DFT results

* GdSi2 on SiGe(001): r2SCAN with HSE06 band edges (remark: 4f levels left out) electron injection barrier 0.614 eV, hole injection barrier 0.420 eV
* Sn in contact with AlGaSb2(001): r2SCAN with HSE06 band edges (remark: this method failed a lab check: a barrier's change between two contacts on one III–V crystal; this method failed a lab check: a barrier's change between two nitrides or other such compounds on Si or Ge) electron injection barrier 0.0551 eV, hole injection barrier 0.793 eV
* Re on InGaAs2(001): r2SCAN with HSE06 band edges (remark: this method failed a lab check: a barrier's change between two contacts on one III–V crystal; this method failed a lab check: a barrier's change between two nitrides or other such compounds on Si or Ge) electron injection barrier 0.128 eV, hole injection barrier 0.391 eV
* Ag(100) (Fm-3m) on a CuAlO2(01-12) (R-3m) substrate: r2SCAN+rVV10 with HSE06 band edges (remark: this method failed a lab check: a barrier's change between two metals on one substrate) electron injection barrier 1.36 eV, hole injection barrier 2.14 eV